Calculated properties

According to r²SCAN, amorphous Ge50Si8Se42 (remark: a learned potential made the glass) has a zero-frequency dielectric constant of 20.8.

According to r²SCAN, glassy Zn0.5Sn0.29Ga0.21O1.395 (remark: a learned potential made the glass) has a zero-frequency dielectric constant of 13.1.

According to r²SCAN, glassy Sn0.52Zn0.27Ge0.21O1.73 (remark: a learned potential made the glass) has a zero-frequency dielectric constant of 12.7.

According to r²SCAN, glassy Al0.52Y0.4Si0.08O1.54 (remark: a learned potential made the glass) has a zero-frequency dielectric constant of 11.0.

According to r²SCAN, glassy Ta0.69Zn0.16Ti0.15O2.185 (remark: a learned potential made the glass) has a zero-frequency dielectric constant of 19.8.

At the r²SCAN level, glassy Al0.59Si0.16Ba0.14Y0.11O1.51 (remark: a learned potential made the glass) shows a zero-frequency dielectric constant of 9.61.

At the r²SCAN level, glassy SiOxNy (O:N = 73:27) (remark: a learned potential made the glass) shows a zero-frequency dielectric constant of 4.94.

At the r²SCAN level, glassy Ta0.67Ba0.33O2.005 (remark: a learned potential made the glass) shows a zero-frequency dielectric constant of 13.7.

According to r²SCAN, amorphous Ge39P12Se27S22 (remark: a learned potential made the glass) has a zero-frequency dielectric constant of 15.5.

At the r²SCAN level, glassy Si0.38Hf0.36La0.26O1.87 (remark: a learned potential made the glass) shows a zero-frequency dielectric constant of 13.1.

At the r²SCAN level, glassy SiAlZrBOxNy (Si:Al:Zr:B = 61:15:13:11, O:N = 55:45) (remark: a learned potential made the glass) shows a zero-frequency dielectric constant of 8.93.

According to r²SCAN, glassy AlSiZrOxNy (Al:Si:Zr = 59:22:19, O:N = 93:7) (remark: a learned potential made the glass) has a zero-frequency dielectric constant of 9.74.